(0 1 0) monoclinic PbSnS2 surface (space group C2/m), 6.2 Å thick; DFT-r2SCAN; ionization potential (IP) 4.24 eV
rhombohedral ScSiSe3 (space group R-3), two-dimensional structure, 1 ML; rMS-RPBEl; ionization potential (IP) 6.22 eV
(0 0 1) cubic CsBH4 surface (space group F-43m), 14.4 Å thick; HLE17; ionization potential (IP) 8.08 eV
Ge2Si (space group P21), (100) surface, 11.7 Å film, hydrogen-capped; DFT (LDA); ionization potential (IP) 5.06 eV
(0 0 1) orthorhombic NaIn2I3 surface (space group Immm), 7.2 Å thick; TM; ionization potential (IP) 5.13 eV
CaSe2O5 (space group C2/c), (001) surface, 13.4 Å film; DFT-PBEsol; ionization potential (IP) 6.60 eV
monoclinic Sb6S4Te5 (space group C2/m), two-dimensional structure, 1 ML; MS-B86bl; ionization potential (IP) 5.21 eV
(0 1 0) monoclinic ordered GaP0.5Sb0.5 surface (space group Cm), 4.1 Å thick; DFT-PBEsol; ionization potential (IP) 5.13 eV
(1 1 0) orthorhombic CuBiSF2 surface (space group Cmcm), 14.7 Å thick; HISS+SOC; ionization potential (IP) 6.94 eV
(1 1 0) monoclinic In3Se2S2 surface (space group C2/m), 14.8 Å thick; r2SCAN+rVV10; ionization potential (IP) 5.50 eV
(11-20) rhombohedral Y2PtTe surface (space group R-3m), 6.1 Å thick; DFT-HSE06; ionization potential (IP) 3.29 eV
trigonal Sn3S5Se (space group P31m), two-dimensional structure, 1 ML; r2SCAN+D3(BJ)-ATM+SOC (remark: doubtful); ionization potential (IP) 6.86 eV
(0 1 0) orthorhombic YGe2NbO6 surface (space group Amm2), 9.3 Å thick; DFT (LDA); ionization potential (IP) 6.34 eV
K4InBr5 (space group I4/m), (001) surface, 6.5 Å film; DFT-PBEsol; ionization potential (IP) 5.02 eV
(11-20) rhombohedral B5P2AsSb2 surface (space group R3m), 6.9 Å thick; DFT-r2SCAN; ionization potential (IP) 5.26 eV
(11-20) trigonal Ga3AlP2Sb2 surface (space group P3m1), 4.1 Å thick; DFT-PBEsol; ionization potential (IP) 5.42 eV
(1 0 0) monoclinic MgGa2GeO6 surface (space group C2/c), 8.3 Å thick; DFT-HSE06; ionization potential (IP) 8.47 eV
(1 1 0) triclinic La3AuS6 surface (space group P-1), 14.2 Å thick; PBEsol+D3 (remark: doubtful: the cells may differ in a second way, such as a distortion that only some of them made, so their differences needn't come from the stated change); ionization potential (IP) 5.37 eV
(0 1 0) orthorhombic RbVO3 surface (space group Pbcm), 22.6 Å thick; DFT-HSE06; ionization potential (IP) 7.28 eV
YInSe3 (space group R3c), (11-20) surface, 10.6 Å film; DFT-PBEsol; ionization potential (IP) 5.96 eV
anatase-type ZrO2 (space group I41/amd), (110) surface, 5.7 Å film; DFT (LDA); ionization potential (IP) 7.03 eV
(1 0 0) orthorhombic In2STe2 surface (space group Imm2), 4.4 Å thick; rev-vdW-DF2; ionization potential (IP) 5.54 eV
(0 1 0) monoclinic ordered Si0.5Ge0.5 surface (space group P21/m), 3.9 Å slab, dangling bonds saturated with H; HISS; ionization potential (IP) 5.63 eV
(1 1 0) tetragonal MgSnN2 surface (space group I-42d), 3.4 Å thick; MS1; ionization potential (IP) 5.42 eV
Rb2K2BeAs2, slab model of the (11-20) surface, about 8 Å thick, orientation given in the ordered crystal's axes, with zinc in place of the outermost beryllium; DFT-PBEsol; ionization potential (IP) 2.81 eV
(1 0 0) monoclinic MgBiS2Br surface (space group C2/m), 6.3 Å thick; DFT-r2SCAN; ionization potential (IP) 5.50 eV
In6Ga2TeSe7, two-dimensional structure; r2SCAN-L (remark: doubtful); ionization potential (IP) 5.85 eV
(0 1 0) orthorhombic ordered Sn0.25Si0.25Ge0.5 surface (space group Pmc21), 14.2 Å slab, dangling bonds saturated with H; DFT-r2SCAN; ionization potential (IP) 4.30 eV
Ga3AlP3Sb (space group R3m), (11-20) surface, 4.0 Å film; mBEEF; ionization potential (IP) 5.88 eV
(0 0 1) cubic MnTiF6 surface (space group Fm-3m), 7.9 Å thick; DFT-r2SCAN; ionization potential (IP) 7.12 eV
(0 1 0) orthorhombic ordered In0.5Sc0.5N surface (space group Pmc21), 6.1 Å thick; DFT-r2SCAN; ionization potential (IP) 5.38 eV
(1 0 0) tetragonal AgCd2AlSe4 surface (space group I-42m), 9.0 Å thick; DFT-HSE06; ionization potential (IP) 6.43 eV